Simulation summary

Lu2Ru3Pt (space group R-3m) (on the lattice of La2Ru3Pt) was studied in r2SCAN, where its average DOS within approximately ±0.2 eV of the Fermi level equals 0.734 states/eV per atom.
Within HSE06, TiIrPtNi (space group Pmmm) (remark: doubtful: the cells may be in different spin or electronic states, so their differences needn't come from the stated change) is found to have an average DOS within approximately ±0.2 eV of the Fermi level of 0.541 states/eV per atom, a polycrystalline shear modulus in the Voigt-Reuss-Hill approximation of 135.5 GPa and a Hill-averaged Young's modulus of 348.0 GPa.
Zr₅Ru₃ (space group P4/mmm) was studied in r2SCAN-L, where its average DOS within approximately ±0.2 eV of the Fermi level equals 0.697 states/eV per atom.
Within HSE06, L12 ZnPt₃ (space group Pm-3m) (lattice parameters set to CoPt₃ values) (remark: doubtful) is found to have an average DOS within approximately ±0.2 eV of the Fermi level of 0.699 states/eV per atom and a mean magnitude of the group velocity on the Fermi surface of 4.940 10⁵ m/s.
Within LDA (VWN), TiAl₂ (space group Cmcm) (lattice parameters set to MoAl₂ values) is found to have an average DOS within approximately ±0.2 eV of the Fermi level of 0.655 states/eV per atom.
Within revTPSS, YAg4Al (space group F-43m) (remark: doubtful: the average over energy may be far from the value at the Fermi level itself, and can even change the other way) is found to have an average DOS within approximately ±0.2 eV of the Fermi level of 0.184 states/eV per atom.
Ag₃Bi (space group Pmmn) was studied in rSCAN, where its average DOS within approximately ±0.2 eV of the Fermi level equals 0.322 states/eV per atom.
Mg₄RhCu (space group I422) (shear strain of +4.5% between the [110] and [001] directions) was studied in r2SCAN, where its average DOS within approximately ±0.2 eV of the Fermi level equals 0.235 states/eV per atom, its strain energy per atom equals 4.280 meV/atom and its shear stress component equals 1.685 GPa.
MgLaPd₂Al (space group I-4m2) was studied in PBEsol, where its average DOS within approximately ±0.2 eV of the Fermi level equals 0.570 states/eV per atom.
WMoRuPt (space group Pmmm) was studied in r2SCAN, where its average DOS within approximately ±0.2 eV of the Fermi level equals 0.535 states/eV per atom, its mean magnitude of the group velocity on the Fermi surface equals 6.037 10⁵ m/s, its polycrystalline shear modulus in the Voigt-Reuss-Hill approximation equals 171.8 GPa, its Hill-averaged Young's modulus equals 436.3 GPa, its ν_H equals 0.270 and its longitudinal wave speed c_L in a polycrystal equals 5.832 km/s.
Within LDA, Ti₄CuAl₃ (space group P3m1) is found to have an average DOS within approximately ±0.2 eV of the Fermi level of 0.900 states/eV per atom.
Within rev-vdW-DF2, Ga₅Si (space group P-62m) (lattice parameters set to Al₅Si values) is found to have an average DOS within approximately ±0.2 eV of the Fermi level of 0.398 states/eV per atom.
HfNbTi2C4 (space group Pmm2) was studied in r2SCAN+SOC, where its average DOS within approximately ±0.2 eV of the Fermi level equals 0.224 states/eV per atom.
Within r2SCAN, CoPt₇Ge₂ (space group Cm) (remark: doubtful) is found to have an average DOS within approximately ±0.2 eV of the Fermi level of 0.489 states/eV per atom.
In4AsP3 (space group Pm-3m) (+2% uniaxial strain along [110], other dimensions held) was studied in OFR2, where its average DOS within approximately ±0.2 eV of the Fermi level equals 0.592 states/eV per atom, its strain energy per atom equals 3.095 meV/atom and its uniaxial tensile stress (negative in compression) equals 2.451 GPa.
Within r2SCAN+rVV10, ZrMoGeS₆ (space group P3m1) is found to have an average DOS within approximately ±0.2 eV of the Fermi level of 0.193 states/eV per atom.